Computed values

* pyrite-type GeN2, (110) surface plane, film 6.6 angstroms in thickness: DFT (PBEsol) (remark: doubtful) work function 4.95 eV
* Nb2RuSi2 (P4/mbm), (100) surface plane, film 12.1 angstroms in thickness: mBEEF calculated E_g 0.00 eV